DFT results

Formula	Space group	Case	Method	Remark	Result
AuTe2Tl5	I4/mcm, no. 140	spin-unpolarized	r²SCAN	-	calculated density 9.61 g/cm^3; E_coh 2.52 eV atom⁻¹; electronic DOS g(EF) 0.02 per eV per atom
HgO6V2	C2/m, no. 12	-	r2SCAN+rVV10	-	formation energy per atom -2.10 eV atom⁻¹
IrMoOs	P21/m, no. 11	-	r²SCAN	-	reaction exothermicity with solid iron 0.03 eV atom⁻¹
Ba2O6PoTi	Fm-3m, no. 225	-	r2SCAN, harmonic	-	lowest zone-center optical phonon frequency from r2SCAN (imaginary modes shown as negative) -108 1/cm; highest Γ-point phonon frequency without LO-TO splitting (r2SCAN) 739 1/cm; r2SCAN frequency of the softest cell-doubling mode (imaginary shown as negative) -107 1/cm; r2SCAN imaginary soft-mode frequency (most negative value, 0 if none) -108 1/cm; ω_max (r2SCAN) 739 1/cm; octahedral rotation mode frequency (r2SCAN, negative means imaginary) -26 1/cm
Se2Zr	P-3m1, no. 164	-	HSE06+D3	-	formation energy per atom -1.54 eV atom⁻¹
Co4NaSe4	Pmm2, no. 25	double counting: fixed, kelvin: 600	PBEsol+DMFT at 600 K with a fixed double counting, paramagnetic	-	DMFT gap in the paramagnetic phase 0.0 eV; mass enhancement m*/m from DFT+DMFT 2.3; Sommerfeld coefficient γ per formula unit from DMFT 97.6 mJ/(mol K²); maximum single-axis long-lived local moment of the paramagnetic phase from DMFT 1.1 μB; highest DMFT-calculated instantaneous local moment along the quantization axis 1.75 μB
AgFeLa2O6	P21/c, no. 14	-	r2SCAN+U	-	mean atomic volume 13.0 Å³/atom
KZnP3O9	P-6c2	-	r2SCAN0	-	theoretical minimum vertical gap between the valence and conduction bands 8.19 eV; calculated density 3.07 g/cm^3; ΔE vs. competing phases 11 meV per atom
Cu2Te4TiZn	I-42m, no. 121	-	HSE	-	theoretical band-gap energy 1.06 eV
Na2ThP2	P-3m1	-	r2SCAN+rVV10	-	formation energy per atom -1.03 eV atom⁻¹
ordered PtBr0.5Cl1.5	P21, no. 4	-	r2SCAN+rVV10	-	theoretical band-gap energy 1.12 eV
Co3Zr	P-4m2, no. 115	-	GGA-PBE	-	calculated density 8.38 g/cm^3; ΔE vs. competing phases 22 meV per atom; E_coh 5.56 eV atom⁻¹; electronic DOS g(EF) 1.11 per eV per atom
Br2MgPtTe2	P-3m1, no. 164	-	r2SCAN+rVV10	-	calculated density 6.27 g/cm^3; ΔE vs. competing phases 33 meV per atom; E_coh 3.69 eV atom⁻¹
Ba3LaFeO5	R3m	-	r2SCAN+U	-	largest atomic magnetic moment 2.69 μB; μ_0M_s 0.00 T; magnetic energy difference ΔE = E_other − EFM (lowest-energy other order) -5 meV per magnetic atom
CsPPbS4	Pnma, no. 62	-	GGA-PBEsol	-	formation energy per atom -0.73 eV atom⁻¹
O8PbSn3	Pmn21, no. 31	-	r2SCAN+rVV10	-	net spin moment 0.00 Bohr magnetons per atom
FeHfRh2	Fm-3m, no. 225	-	r²SCAN	-	theoretical band-gap energy 0.00 eV
FeLa2NiO6	R-3, no. 148	-	r²SCAN	-	mean atomic volume 11.6 Å³/atom
MnRu4ScTi2	I41/amd, no. 141	-	r²SCAN	-	calculated density 8.53 g/cm^3; ΔE vs. competing phases 35 meV per atom; E_coh 5.80 eV atom⁻¹; electronic DOS g(EF) 0.60 per eV per atom
N2TiZn	Pna21, no. 33	-	GGA-PBE	-	bulk elastic modulus 155 GPa
perovskite CuO3Se	-	-	r²SCAN	-	calculated density 5.37 g/cm^3; ΔE vs. competing phases 16 meV per atom; E_coh 3.76 eV atom⁻¹
FLiSSr	P4/nmm, no. 129	-	HSE	-	net spin moment 0.00 Bohr magnetons per atom
C2Cl4N2	P21/c, no. 14	-	r2SCAN+rVV10	-	calculated density 2.09 g/cm^3; ΔE vs. competing phases 342 meV per atom; E_coh 3.65 eV atom⁻¹
NaMnF3	R3m	-	r2SCAN+U	-	largest atomic magnetic moment 4.05 μB; μ_0M_s 0.00 T; magnetic energy difference ΔE = E_other − EFM (lowest-energy other order) -20 meV per magnetic atom
CuMoO4-III	-	-	HSE	-	theoretical band-gap energy 3.37 eV
ClInSe	R3m, no. 160	-	r2SCAN+rVV10	-	formation energy per atom -1.00 eV atom⁻¹
KNi2O3	R-3m, no. 166	-	r2SCAN+rVV10	the magnetic order is undecided	largest atomic magnetic moment 0.32 μB; μ_0M_s 0.00 T; Fermi-level spin polarization magnitude 100 %; magnetic energy difference ΔE = E_other − EFM (lowest-energy other order) 0.0 meV per magnetic atom
BCa3N3	P4/mmm, no. 123	-	r2SCANh	-	theoretical band-gap energy 1.43 eV
Ge6Sc16Si7	P-4, no. 81	-	a learned potential, which relaxed it where DFT didn't	-	MLFF-relaxed volume 19.42 Å³/atom; formation energy of the structure optimised solely with a machine-learnt potential -0.697 eV atom⁻¹; energy above hull (E_hull) from relaxation with only a machine learning interatomic potential 157 meV per atom
RbHgScF6	Amm2	-	r2SCAN+rVV10	-	formation energy per atom -3.10 eV atom⁻¹
GaMnRh2	Fm-3m, no. 225	-	r²SCAN	-	calculated density 10.04 g/cm^3; electronic DOS g(EF) 0.48 per eV per atom
BiNbTi2	Ama2, no. 40	-	r²SCAN	-	formation energy per atom -0.13 eV atom⁻¹